Computed values

Q: What does ωB97M-V/SMD//B3LYP-D4 give for wet-etch cleavage of the Si–Sb linkage in SiH₂(OH)–SbH₂ by NH₂O⁻ in aqueous solution, a cluster model for antimony-doped silicon (1 M etchant, 3 more waters treated explicitly, associative channel) (remark: this method missed its lab check)?
A: The Gibbs energy barrier at 25 °C (largest rise from the reactants or any minimum reached first) is 35.4 kJ/mol and the log10 of the Eyring rate per bond in s⁻¹ (25 °C, 1 mol/L of etchant) is 6.6.

Task: estimate the PBE0-D3(BJ)/SMD//B3LYP-D4 result for Si–Si bond scission in SiH₂F-SiH₃ (Si cluster model) by aqueous F⁻ in the presence of NH₄⁺ (microsolvated by 3 additional H2O, c(preassociated etchant) = 1 mol/L, competing associative path, not the lowest path found) (remark: this method missed its lab check; rough, as a constrained structure stands in for a saddle).
Answer: Gibbs energy barrier at 25 °C (largest rise from the reactants or any minimum reached first) 67.9 kJ/mol